First-principles data

| compound | system | functional | remark | quadrupole coupling C_Q of ¹⁷O [MHz] |
|---|---|---|---|---|
| amorphous InGaZnO4 (a-InGaZnO4) | O atom (bonded to 1 In and 2 Ga; 3.21 Å from the defect) at interstitial H (charge -1; as H on metal; nearest metals Zn at 1.8 Å, In at 2.0 Å, Ga at 2.8 Å, Ga at 3.1 Å and In at 3.2 Å) | HSE06 on r2SCAN geometries | such values missed their lab check; a learned potential made the glass; usually not the lowest form at this charge | 5.60 |